First-principles data

Formula	System	Method	Remark	Reaction barrier measured from the adsorbed initial state [eV]	Transition-state energy minus the sum of the isolated reactant energies [eV]	Reverse barrier [eV]
α-cristobalite SiO2(101) with 4.9 single silanols per nm²	etch step (*O)2Si(OH)2 + H2O(g) → (*O)Si(OH)3 + *OH (H2O breaking the Si-O back bond, with a neighbouring group of the surface as the proton's relay; once the site has reacted with 1 H2O), 1.63 nm² cell	r2SCAN+rVV10	this method missed its lab check on barriers; a higher saddle may lie on the way	1.95	1.22	1.37